First-principles data

Compound & Space group & Method & Remark & Result \\
\hline
LiCuS & F$\bar{4}$3m, #216 & r²SCAN & - & net magnetic moment 0.00 μB per atom \\
SrEu$_{2}$HgSe$_{4}$ & Cmmm, #65 & r2SCAN+rVV10 & the magnetic order is undecided & largest atomic moment 6.77 μB; magnetisation 0.72 T; size of the spin polarisation at Fermi level 82 %; lead of parallel spins over the best other order 0.0 meV per magnetic atom \\